Calculated properties

- Ag2GeCdCl6 (R3): MACE-MPA-0 (machine-learned potential) second-order elastic constant C$_{44}$ 7.33 GPa, Poisson's ratio ν$_{H}$ in the Hill approximation 0.398, longitudinal sound velocity v$_{l}$ (polycrystalline) 3.433 km s⁻¹, v$_{t}$ (polycrystal) 1.412 km s⁻¹, θ$_{D}$ from the mean sound velocity 162.1 K
- beryllium cadmium sulfide (Be$_{3}$Cd$_{5}$S$_{8}$) (R3m): PET-MAD-S 1.6 (machine-learned potential) second-order elastic constant C$_{44}$ 18.22 GPa, Poisson's ratio ν$_{H}$ in the Hill approximation 0.356, longitudinal sound velocity v$_{l}$ (polycrystalline) 4.750 km s⁻¹, v$_{t}$ (polycrystal) 2.248 km s⁻¹, θ$_{D}$ from the mean sound velocity 273.0 K
- Li2RuIn (F-43m): HSE06 hybrid DFT second-order elastic constant C$_{44}$ 50.98 GPa, Poisson's ratio ν$_{H}$ in the Hill approximation 0.345
- copper tin antimonide (Cu$_{5}$SnSb) (P4/mmm): PET-OMat-S (machine-learned potential) second-order elastic constant C$_{44}$ 35.92 GPa, Poisson's ratio ν$_{H}$ in the Hill approximation 0.385, longitudinal sound velocity v$_{l}$ (polycrystalline) 3.864 km s⁻¹, v$_{t}$ (polycrystal) 1.669 km s⁻¹, θ$_{D}$ from the mean sound velocity 222.2 K
- MgCd2HgTe4 (P3m1): PET-MAD-S 1.6+D3(BJ) (machine-learned potential) second-order elastic constant C$_{44}$ 10.82 GPa, Poisson's ratio ν$_{H}$ in the Hill approximation 0.351, longitudinal sound velocity v$_{l}$ (polycrystalline) 3.137 km s⁻¹, v$_{t}$ (polycrystal) 1.501 km s⁻¹, θ$_{D}$ from the mean sound velocity 154.7 K
- Sc$_{4}$TiNbIn$_{6}$ intermetallic (I4/mmm): PET-OMat-S (machine-learned potential) second-order elastic constant C$_{44}$ 63.93 GPa, Poisson's ratio ν$_{H}$ in the Hill approximation 0.260, longitudinal sound velocity v$_{l}$ (polycrystalline) 4.654 km s⁻¹, v$_{t}$ (polycrystal) 2.651 km s⁻¹, θ$_{D}$ from the mean sound velocity 316.3 K
- iron gallium silicide (Fe$_{3}$GaSi$_{2}$) (P6/mmm): MACE-MPA-0 (machine-learned potential) second-order elastic constant C$_{44}$ 77.89 GPa, maximum phonon frequency at Γ (simulation cell) 341.0 1/cm, Poisson's ratio ν$_{H}$ in the Hill approximation 0.260, longitudinal sound velocity v$_{l}$ (polycrystalline) 6.349 km s⁻¹, v$_{t}$ (polycrystal) 3.618 km s⁻¹, θ$_{D}$ from the mean sound velocity 501.3 K
- potassium yttrium telluride (KYTe$_{2}$) (R$\bar{3}$m): DFT (PBEsol) second-order elastic constant C$_{44}$ 20.19 GPa, maximum phonon frequency at Γ (simulation cell) 181.9 1/cm, Poisson's ratio ν$_{H}$ in the Hill approximation 0.247, longitudinal sound velocity v$_{l}$ (polycrystalline) 3.427 km s⁻¹, v$_{t}$ (polycrystal) 1.987 km s⁻¹, θ$_{D}$ from the mean sound velocity 202.0 K
- barium aluminum titanium oxide (BaAl$_{2}$TiO$_{6}$) (R$\bar{3}$): PET-OMat-S (machine-learned potential) second-order elastic constant C$_{44}$ 62.14 GPa, Poisson's ratio ν$_{H}$ in the Hill approximation 0.201, longitudinal sound velocity v$_{l}$ (polycrystalline) 7.364 km s⁻¹, v$_{t}$ (polycrystal) 4.505 km s⁻¹, θ$_{D}$ from the mean sound velocity 616.0 K
- Nb$_{2}$CrZn intermetallic (P4/mmm): PET-OMat-S (machine-learned potential) second-order elastic constant C$_{44}$ 21.48 GPa, Poisson's ratio ν$_{H}$ in the Hill approximation 0.400, longitudinal sound velocity v$_{l}$ (polycrystalline) 5.048 km s⁻¹, v$_{t}$ (polycrystal) 2.065 km s⁻¹, θ$_{D}$ from the mean sound velocity 277.6 K
- NaAu2Cl3 (I4/mmm): PET-OMat-S (machine-learned potential) (remark: doubtful: it relaxed to a cell whose proportions differ from the given one's by over 8%) second-order elastic constant C$_{44}$ 1.04 GPa, Poisson's ratio ν$_{H}$ in the Hill approximation 0.328
- lithium copper bismuth sulfide (LiCu$_{2}$BiS$_{4}$) (I$\bar{4}$2m): PET-MAD-S 1.6 (machine-learned potential) second-order elastic constant C$_{44}$ 19.25 GPa, maximum phonon frequency at Γ (simulation cell) 386.1 1/cm, mixing energy relative to Cu$_{3}$BiS$_{4}$ and Li$_{3}$BiS$_{4}$ in the I$\bar{4}$2m structure -3.504 meV/atom, Poisson's ratio ν$_{H}$ in the Hill approximation 0.351, longitudinal sound velocity v$_{l}$ (polycrystalline) 4.053 km s⁻¹, v$_{t}$ (polycrystal) 1.943 km s⁻¹